Computed values

| crystal | system | method | remark | interlayer electrostatic potential difference (top minus bottom, averaged over each layer's atoms) [mV] |
|---|---|---|---|---|
| a parallel bilayer of WSi2N4 in AbBcBbA BcCaCcB stacking | at -4% biaxial strain, sites lettered from the bottom, anions in capitals | rev-vdW-DF2 with spin-orbit coupling | not checked against measurements | 84.9 |